La3Mn2N5 (Immm), (100) surface, 7.2 Å film by GGA-PBEsol (remark: not the ground state) => surface formation energy 1.52 J m⁻²
Ba-Ag-In compound Ba₂AgIn₂ (C2/m, monoclinic), (010) surface plane, 10.4 Å thick by r²SCAN (remark: doubtful: it includes the strain energy of another functional's geometry) => surface formation energy 0.61 J m⁻²
SbAlTe₃ (P2₁/m, monoclinic), (010) surface plane, 6.1 Å thick by HSE12s (remark: doubtful: it includes the strain energy of another functional's geometry) => surface formation energy 0.23 J m⁻²
Ni-Cu compound Ni₃Cu₂ (R3̄m, rhombohedral), (101̄1) surface plane, 8.5 Å thick by GGA-PBEsol => surface formation energy 2.40 J m⁻²
cementite-type Cr₃C, (010) surface plane, 9.9 Å thick by HSE12s (remark: doubtful: it includes the strain energy of another functional's geometry) => surface formation energy 3.69 J m⁻²
SrIrZn2 (P63/mmc), (10-10) surface, 3.7 Å film by GGA-PBEsol => surface formation energy 1.14 J m⁻²
AlB2-type ThSi₂, (112̄0) surface plane, 12.3 Å thick by GAM => surface formation energy 1.22 J m⁻²
YCo4Sn2Ge4 (I-42m), (001) surface, 8.3 Å film by HSE (remark: doubtful: it includes the strain energy of another functional's geometry) => surface formation energy 1.43 J m⁻²
Nb-In compound Nb₃In (P4/mmm, tetragonal), (110) surface plane, 7.2 Å thick by HSE12s (remark: doubtful: it includes the strain energy of another functional's geometry) => surface formation energy 2.06 J m⁻²
AlBNP (P3m1, trigonal), (112̄0) surface plane, 4.7 Å thick by GGA-PBEsol => surface formation energy 1.52 J m⁻²
Pd-Ag compound PdAg₂ (Pnma, orthorhombic), (001) surface plane, 13.6 Å thick by optB88-vdW (remark: doubtful: it includes the strain energy of another functional's geometry) => surface formation energy 1.20 J m⁻²
cobalt indium sulfide Co₄InS₈ (F4̄3m, cubic), (001) surface plane, 4.8 Å thick by PBEsol+SOC => surface formation energy 0.37 J m⁻²
Co-Cu-Sn-Bi compound CoCuSnBi (P3m1, trigonal), (112̄0) surface plane, 6.1 Å thick by LDA (remark: doubtful: it includes the strain energy of another functional's geometry) => surface formation energy 1.41 J m⁻²
W-Ir-Al compound WIr₅Al₄ (P4/mmm, tetragonal), (101) surface plane, 11.4 Å thick by r²SCAN => surface formation energy 2.90 J m⁻²
CdZn2SeTe2 (I-4m2), (100) surface, 4.3 Å film by HSEsol (remark: doubtful: it includes the strain energy of another functional's geometry) => surface formation energy 0.27 J m⁻²
magnesium lead sulfide MgPb₂S₃ (P3̄m1, trigonal), (101̄0) surface plane, 13.8 Å thick by HISS (remark: doubtful: it includes the strain energy of another functional's geometry) => surface formation energy 0.40 J m⁻²